Simulation summary

MoTe2, two-dimensional crystal, 2L, θ = 180°, Te atop Te by LDA → IP 5.10 eV
ordered InSe0.5S0.5, two-dimensional crystal, parallel-stacked bilayer, Se on top of S by PBE+D2 (remark: doubtful) → IP 6.17 eV
PdCo2Pt (C2/m) by PBEsol → mass per unit volume 13.50 g/cm³, mean NN distance 2.604 Å, unit cell dimension a 8.603 Å, cell length b 2.651 Å, unit-cell edge length c 4.596 Å, β angle of the conventional unit cell 100.2 °
ordered ThSi0.5Ge0.5Te (P4/nmm), periodic 2/2 multilayer by SCAN (remark: doubtful: it includes the strain energy of another functional's geometry) → formation enthalpy -1.01 eV atom⁻¹
K2SeBr3Cl3 (R-3m), 2 + 2 superlattice by r2SCAN → formation enthalpy -1.20 eV atom⁻¹
HfPdCdZn (Pmmm) by PET-MAD-S 1.6 (machine-learned potential) → Debye temperature from elastic wave velocities 237.1 K
GeC, two-dimensional crystal by PBEsol → conduction band minimum below the vacuum level 2.47 eV
NbCrAlC (P63mc) by PET-OMat-S (machine-learned potential) → C44 124.0 GPa, Poisson's ratio from the Hill-averaged bulk and shear moduli 0.221, longitudinal wave velocity of the polycrystalline aggregate 7.128 km s⁻¹, polycrystalline shear wave velocity 4.264 km s⁻¹, Debye temperature from elastic wave velocities 595.8 K
ordered ZrTa0.5Nb0.5N2 (P21/m), periodic 2/2 multilayer by WC → density of states within about 0.4 eV of the Fermi energy 0.349 states/eV per atom
CsLuSe2 (R-3m) by SevenNet-l3i5 (machine-learned potential) → average volume per atom 31.9 Å³ per atom
ordered In0.5Al0.25Ga0.25Sb (R3m), periodic 2/2 multilayer by PBE → average volume per atom 33.3 Å³ per atom
MgCd3Se2S2 (Cmm2), 1 + 1 superlattice by GLLB-SC → calculated E_gap 2.45 eV